{"formula": "hexagonal BN", "case": "Sc on the B site", "xc": "DD-RSH-CAM", "distance from the Sc atom to its nearest neighbour, N (charge +1) [Å]": 1.93, "displacement of the Sc atom from the lattice site (charge +1) [Å]": 1.18, "distance from the Sc atom to its nearest neighbour, N (charge 0) [Å]": 1.93, "displacement of the Sc atom from the lattice site (charge 0) [Å]": 1.01, "distance from the Sc atom to its nearest neighbour, N (charge -1) [Å]": 1.96, "displacement of the Sc atom from the lattice site (charge -1) [Å]": 1.04}
{"formula": "alpha-Si3N4", "case": "Sc on the Si site, Wyckoff position 6c, coordinated by 4 N at an average distance of 1.74 Å", "xc": "DFT-r2SCAN", "distance from the Sc atom to its nearest neighbour, N (charge +1) [Å]": 2.02, "displacement of the Sc atom from the lattice site (charge +1) [Å]": 1.67, "distance from the Sc atom to its nearest neighbour, N (charge -1) [Å]": 1.98, "displacement of the Sc atom from the lattice site (charge -1) [Å]": 0.14}
{"formula": "Si2ON2", "sg": "Cmc21", "case": "Sc on Si's site", "xc": "DFT-HSE06", "distance from the Sc atom to its nearest neighbour, N (charge -3) [Å]": 2.03, "displacement of the Sc atom from the lattice site (charge -3) [Å]": 0.49}